Simulation summary

Task: estimate the r2SCAN meta-GGA result for a Li–S defect pair (Li_Ga–S_O) in beta-Ga2O3 (space group C2/m) (charge state 0, Ga site with 4 O neighbours at 1.84–1.87 Å and O site with 3 Ga neighbours at 1.84–1.94 Å) (remark: such values missed their lab check, which had only other elements).
Answer: ΔEB(Ga 2p) w.r.t. perfect bulk (initial-state approx., 1 atom, 2.9 Å from defect center) 0.24 eV, ΔEB(Ga 2p) w.r.t. perfect bulk (initial-state approx., 1 atom, 3.0 Å from defect center) -0.48 eV, ΔEB(Ga 2p) w.r.t. perfect bulk (initial-state approx., 1 atom, 3.3 Å from defect center) 0.38 eV, ΔEB(Ga 2p) w.r.t. perfect bulk (initial-state approx., 1 atom, 3.4 Å from defect center) 0.06 eV, initial-state Ga 2p core-level binding-energy shift relative to the perfect crystal (single atom 3.5 Å from the defect center, lower value of the 2 inequivalent sites at that distance) -0.26 eV and initial-state Ga 2p core-level binding energy shift relative to the pristine crystal for an atom 3.5 Å from the defect center (higher value of 2 inequivalent site types at that distance) 0.54 eV

Task: estimate the r²SCAN+rVV10 result for a Co atom (in C12H9Co2O6; bonded to 5 C) of reacted dicobalt hexacarbonyl tert-butylacetylene (split into C12H9Co2O6 (on O and Ru) and H (on Ru)) on Ru(0001), with a quarter layer of O in hcp hollows (2×2) (coverage 0.57 per nm²) (remark: other products may be lower).
Answer: shortest Co–C bond 1.73 Å, maximum bond distance r_max(Co–C) 2.14 Å and height above the topmost non-hydrogen atom of the adsorbate-free surface 1.3 Å

Q: What does r2SCAN meta-GGA give for interstitial I in Ni3Al (space group Pm-3m) (most stable site, I takes a site of Al and pushes that atom out, I next to 12 Ni, one Al atom moved from its own site to a site of Ni, host Ni displaced off the lattice sites, I taken from HI with release of H2) (remark: not checked against measurements; run without spin, though r2SCAN would give the crystal moments; the lowest interstitial has a host atom off its site, which may take a high barrier to reach; in the undisturbed crystal it would dissolve less, bind to vacancies much more strongly and perhaps move faster; the small cell strains the interstitial, raising its energy)?
A: The solution energy E_sol excluding zero-point energy is 6.58 eV and the ZPE-corrected solution energy is 6.60 eV.

Q: What does r2SCAN meta-GGA give for a Ge vacancy near the interface of SiO2 on relaxed Si0.25Ge0.75(001) (4.7 Å into the Si0.25Ge0.75 from interface 2, at a site bonded to 3 Ge + 1 Si, Fermi level at the VBM of Si0.25Ge0.75, against Ge) (remark: one site in one model; includes a wider rearrangement of the stack; not checked against measurements)?
A: The formation energy (q = 0) is 3.09 eV.

Task: estimate the r2SCAN meta-GGA result for an O atom (bonded to 5 In; 3.30 Å from the defect) at interstitial H (charge +1; as a hydroxyl; nearest metals Ga at 2.6 Å, In at 2.6 Å, In at 2.8 Å, In at 3.0 Å and In at 3.3 Å) in amorphous mixed oxide of indium, gallium and zinc in the atomic proportions 4:1:1 (remark: such values missed their lab check; a learned potential made the glass; the structure isn't a minimum in HSE06; includes a lasting rearrangement of the glass).
Answer: NQCC C_Q for ¹⁷O 1.59 MHz and ηQ 0.70

Task: estimate the r2SCAN meta-GGA result for a N–vacancy defect pair (N_O–v_O) in cubic Y2O3 (space group Ia-3) (charge 0, C1 symmetry, atom: the defect's N, with 4 Y as neighbours).
Answer: on-site force constant along the stiffest axis (all other atoms fixed) 17.8 eV/Å², middle eigenvalue of the on-site force-constant matrix with all other atoms held fixed 10.9 eV/Å² and lowest eigenvalue of the single-atom Hessian (all other atoms frozen) 10.4 eV/Å²

Q: What does rev-vdW-DF2 give for an ordered monolayer of the sulfonic acid C18H38O3S (R-SO3H → RSO3* + ½ H2, R = octadecyl) on bare Ir(111) substrate (1-molecule cell, 3.93 molecules/nm²) (remark: this kind of calculation missed its lab check; such changes were mostly too negative)?
A: The ΔΦ is -0.46 eV.

Task: estimate the HSE06 hybrid DFT result for Se_N at an interfacial N dangling bond with Ga2Al back-bonds in SiO2 on the polar faces of Al0.25Ga0.75N (1.1 Å deep in Al0.25Ga0.75N, interface 2, N-face (000-1) Al0.25Ga0.75N/SiO2) (remark: one site in one model; this method missed its lab check).
Answer: isotropic Se-77 hyperfine coupling constant of the atom with the largest spin density, charge state +1 684.9 MHz

Task: estimate the HSE06 on r²SCAN geometries result for an O atom (bonded to 1 In, 1 Ga and 1 Zn; 2.83 Å from the defect) at interstitial H (charge -1; as H on metal; nearest metals Ga at 1.7 Å, Zn at 1.7 Å, Ga at 2.5 Å, In at 3.5 Å and In at 3.6 Å) in amorphous mixed oxide of indium, gallium and zinc in the atomic proportions 2:3:1 (remark: such values missed their lab check; a learned potential made the glass; usually not the lowest form at this charge; includes a lasting rearrangement of the glass).
Answer: NQCC C_Q for ¹⁷O -6.14 MHz

Q: What does HSE06 at r²SCAN's lattice give for a B–vacancy defect pair (B_Ga–v_Ga) in wurtzite GaN (charge -1, C1 symmetry, local vibrational mode: the highest of 6 found about its light atoms)?
A: The harmonic frequency is 827 cm⁻¹.

Q: What does LAK on r²SCAN geometries give for an O atom (bonded to 1 Ga and 2 Zn; 2.69 Å from the defect) at an O vacancy with one H 4.0 Å away (charge -1; as H on metal; the missing O was bonded to 2 Ga and 2 Zn; the metals nearest to the vacant site are Ga at 1.3 Å, Zn at 1.8 Å, Zn at 2.0 Å, Zn at 3.1 Å and Ga at 3.6 Å) in amorphous mixed oxide of indium, gallium and zinc in the atomic proportions 1:3:6 (remark: such values missed their lab check; a learned potential made the glass; metals trap two of the electrons, and in HSE06 such forms are almost never as stable as charge +1; includes a lasting rearrangement of the glass)?
A: The NQCC C_Q for ¹⁷O is 5.20 MHz.

Q: What does detailed balance with unit sticking on RPBE//rev-vdW-DF2 give for AlH3/RuAl(110) with mixed Al/Ru termination (remark: the same calculation in rev-vdW-DF2 missed its lab check on binding energies)?
A: The log10(kd/s⁻¹) for desorption at 200 °C is -19.5, the log10(kd/s⁻¹) for desorption at 300 °C is -13.4 and the log10(kd/s⁻¹) for desorption at 400 °C is -9.1.

Q: What does binary-encounter-Bethe (BEB) theory on Hartree-Fock orbitals with an ωB97M-V threshold give for gaseous Ru(EtCp)2 (name: bis(ethylcyclopentadienyl)ruthenium) (remark: not checked against measurements)?
A: The Maxwellian electron-impact ionization rate coefficient at Te = 2 eV is 2.1e-15 m³/s.

Q: What does B2GP-PLYP-D3(BJ)//ωB97X-D3(BJ) give for the gas-phase dissociation Ti(OMe)3(OSiMe3) → Ti(OMe)2(OSiMe3) + OCH3 (remark: not checked against measurements)?
A: The BDE at 0 K is 4.20 eV.

Q: What does LAK on r²SCAN geometries give for an In atom (bonded to 6 O; 3.59 Å from the defect) at an O vacancy holding one H (charge +1; as H on metal; the missing O was bonded to 2 In and 1 Ga; nearest metals Ga at 1.8 Å, In at 2.2 Å, In at 2.3 Å, In at 3.6 Å and Ga at 3.7 Å) in amorphous mixed oxide of indium, gallium and zinc in the atomic proportions 3:2:1 (remark: such values missed their lab check, which had only other elements; a learned potential made the glass)?
A: The C_Q (e²qQ/h) of ¹¹⁵In is -206 MHz.

Task: estimate the r²SCAN+rVV10 on r²SCAN geometries result for the recoil ejection of TiCl3 from the surface of initially bare TiN(100), then modified (N replaced by 3 Cl: 5.6 per nm²) (kick along the outward normal to the group TiCl3 as a whole, which has 2 Ti-Cl bonds to the surface and whose Ti lies 1.39 Å below the highest atom, 0.71 nm² cell at 0 K) (remark: not checked against measurements).
Answer: neutral TiCl3 removal energy at frozen geometry 3.17 eV